DFT results

Calculations on Au2GaSb in R-3m with PET-OMAD-S (machine-learned potential) (remark: doubtful: it relaxed to a cell whose proportions differ from the given one's by over 8%) yield a C44 of 37.25 GPa, a Poisson's ratio (Hill) of 0.398, a v_L (polycrystal) of 3.289 km s⁻¹, a polycrystalline shear wave velocity of 1.353 km s⁻¹ and a θ_D from elastic constants of 167.9 K.